Simulation summary

Zr6Cu5Ga (space group Immm) / r2SCAN / enthalpy of formation: -0.19 eV/atom
MoPt12In3 (space group P4/mmm, No. 123) / r2SCAN / enthalpy of formation: -0.41 eV/atom